Computed values

Q: What does PET-OMat-S (machine-learned potential) give for Ga4NPAs2 [Amm2] (Imm2 order with 50% unlike pairs)?
A: The energy of formation is -0.21 eV per atom.

Task: estimate the DFT-PBEsol result for CaMgCuO₃ [#44].
Answer: energy of formation -2.01 eV per atom

Q: What does MACE-MPA-0 (machine-learned potential) give for BaSnO₂Se [#123]?
A: The energy of formation is -1.55 eV per atom.

Q: What does WC give for MgAgP [#189] (remark: doubtful: it includes the strain energy of another functional's geometry)?
A: The energy of formation is -0.33 eV per atom.

Q: What does r²SCAN+rVV10 give for NbTaSi₂ [#123]?
A: The energy of formation is -0.14 eV per atom.

Q: What does DFT-r2SCAN give for TaMo [R-3m]?
A: The energy of formation is -0.12 eV per atom.

Task: estimate the MACE-MPA-0+D3(BJ) (machine-learned potential) result for SnSi₄C₅ [#119].
Answer: energy of formation -0.08 eV per atom

Q: What does DFT-PBE give for CuPt-ordered In₂AsSb (remark: doubtful: it includes the strain energy of another functional's geometry)?
A: The energy of formation is -0.16 eV per atom.